Calculated properties

| compound | symmetry | system | functional | result |
|---|---|---|---|---|
| Cl₂Li | P-1, triclinic | Na at the Li position (Na_{Li}), 1 in 8 | GGA-PBEsol | lattice constant a 4.086 Å; length of lattice vector b 4.047 Å; c-axis length 9.992 Å; average of the 5 shortest interatomic distances from the doping site 2.794 Å; atomic volume change ΔΩ/Ω_0 5.076 % |
| kesterite-type copper zinc germanium sulfide | - | Na at the Cu position (Na_{Cu}) (site 1 of 2), 1 in 10 | HSE | lattice constant a 5.389 Å; c-axis length 10.65 Å; average of the 4 shortest interatomic distances from the doping site 2.570 Å; atomic volume change ΔΩ/Ω_0 2.094 % |